First-principles data

HSE06+D3 predicts that Mo2SSe2Te in Cm has a lattice constant a of 13.62 Å, a b lattice parameter of 3.288 Å, a unit cell dimension c of 5.666 Å, a mass density of 6.720 g/cm^3, an average nearest-neighbour interatomic distance of 2.472 Å and an interaxial angle β in the conventional cell of 97.04 deg.
DFT-HSE06 gives the (001) surface of Ba5Sb4 in Cmce (4.5 Å film) an average nearest-neighbour interatomic distance of 3.284 Å, a vertical distance between the film's topmost and bottommost nuclei of 2.481 Å and a closest atom–atom distance of 2.866 Å.
DFT-PBEsol gives Ti substituting for In (next to 3 As and 1 P) in In4Ga2PAs5 in C2 (1 in 12) a substitutional energy of 0.13 eV.
DFT-HSE06 predicts that a neutral native Y interstitial (Y_i) in YZnGa5 in P4/mmm, tetragonal (vs. pure elements, 28 atoms/cell) (remark: doubtful: it includes the strain energy of another functional's geometry) has an E_f of -2.70 eV.
DFT-PBEsol predicts that a neutral Al-on-Ru antisite defect (AlRu) in Ru2CoPtAl4 in Cmmm, orthorhombic (32-atom simulation cell) has a N(E) within ~0.4 eV of EF of 0.349 states/eV per atom, a spin polarization near EF of 2.12 %, a net magnetic moment of the simulation cell (spin only) of 1.667 Bohr magnetons and a highest spin moment of any atom of 0.544 Bohr magnetons.
PET-OMat-S (machine-learned potential) gives Fe5Co6Si in Immm, orthorhombic an E_f of -0.16 eV atom⁻¹.
DFT-PBEsol predicts that the (111) surface of RhIn2 in Fm-3m (7.2 Å film) has a computed band-gap energy of 0.00 eV.
r²SCAN+rVV10 gives a neutral Nb-on-Sn antisite defect (NbSn) in K2NbSnO6 in Fm-3m, cubic (vs. pure elements, 40 atoms/cell) an E_f of -6.28 eV.